Q: What does PW91 give for fluorite HfO₂ (remark: doubtful: it includes the strain energy of another functional's geometry)?
A: The energy relative to the P21/c structure is 83.54 meV/atom.